Cu(CF3C(O)CC(CF3)O) adsorbed on Al/Cu-terminated η2-CuAl(001) (axes b < c < a)
functional: rev-vdW-DF2
shortest bond from adsorbate Cu to surface Al: 2.41 Å
shortest bond from adsorbate Cu to surface Cu: 2.53 Å
shortest bond from adsorbate O to surface Al: 1.84 Å
shortest bond from adsorbate C to surface Al: 2.11 Å
longest O-C bond length within the adsorbate: 1.34 Å
longest C-C bond length within the adsorbate: 1.53 Å